Computed values

Ru-Ir-Co compound RuIr₂Co (space group P4/mmm, #123), (110) slab, 5.7 Å slab | GGA-PBEsol | calculated band gap 0.0 eV
Ba-Ca-Ag compound Ba₄CaAg (space group P4/mmm, #123), (110) slab, 11.6 Å slab | GGA-PBEsol | calculated band gap 0.0 eV
Co3Pt4Ni (space group I4/mmm), (100) surface, 9.4 Å film | HISS | calculated band gap 0.0 eV
(010)-oriented barium nickel tetrafluoride surface (space group Cmc2₁, #36), 14.4 Å slab | GGA-PBEsol (remark: doubtful: two programs disagree under PBEsol) | calculated band gap 0.5 eV
Ir-Co-Pt compound Ir₃Co₄Pt (space group P4mm, #99), (110) slab, 5.6 Å slab | r²SCAN | calculated band gap 0.0 eV
BaAgAsTe3 (space group P21/m) | r²SCAN | calculated band gap 0.2 eV
platinum tin sulfide PtSnS (space group Pca2₁, #29) | HSE12 | calculated band gap 1.2 eV
foordite Nb₂SnO₆ | r²SCAN | calculated band gap 1.9 eV [observed: optical gap = 2.3 eV (powder, diffuse reflectance)]
MgLa2HfO6 (space group R-3) | HSE | calculated band gap 6.3 eV
Zr4Fe2Pt2Sb3As (space group C2) | HSE | calculated band gap 1.5 eV
LaIr2B2C (space group I4/mmm), (100) surface, 7.7 Å film | GGA-PBEsol | calculated band gap 0.0 eV
Bi2Sb3GaTe9 (space group Cm), sheet, 2 layers | r2SCAN+D3(BJ) | calculated band gap 0.3 eV
zirconium palladium silicide ZrPdSi (space group P-62m, #189), (10-10) slab, 11.4 Å slab | HSE | calculated band gap 0.0 eV
La-Rh-Sn compound LaRh₄Sn₆ (space group I-42m, #121), (001) slab, 9.6 Å slab | HSE | calculated band gap 0.0 eV
V-Mo-Ir compound V₄MoIr₅ (space group P4/mmm, #123), (101) slab, 10.8 Å slab | HSE | calculated band gap 0.0 eV
ordered Mo₀.₂₅W₀.₇₅Au₂ (space group Imm2, #44) | GGA-PBEsol | calculated band gap 0.0 eV